First-principles data

Compound	System	Method	Remark	²⁷Al Fermi contact coupling A_iso [MHz]	²⁷Al anisotropic hyperfine constant b (A∥ = a + 2b) [MHz]
alpha-alumina	Si_Al–Hf_Al center, charge -1, spin 1/2, about C3 symmetry, nucleus: Al with 6 O at 1.85 to 1.98 Å, 4.69 Å from the atom with the most spin, mean of 3 alike	HSE06	this charge is never the stable one; the isotropic part lacks core polarization	7.87	0.47
w-aluminum nitride	Si_Al–Mg_Al center, charge +1, spin 1/2, about C1 symmetry, nucleus: Al with 4 N at 1.87 to 1.91 Å, 1.91 Å from the atom with the most spin	r²SCAN on HSE06 geometries	the isotropic part lacks core polarization	-21.8	0.61